DFT results

## YCoIn$_{5}$ in P4/mmm
DFT (r2SCAN) results
11 component of the elastic stiffness tensor in Voigt notation: 137 GPa
12 component of the elastic stiffness tensor in Voigt notation: 44.0 GPa
13 component of the elastic stiffness tensor in Voigt notation: 48.4 GPa
33 component of the elastic stiffness tensor in Voigt notation: 135 GPa
44 component of the elastic stiffness tensor in Voigt notation: 34.9 GPa
66 component of the elastic stiffness tensor in Voigt notation: 44.4 GPa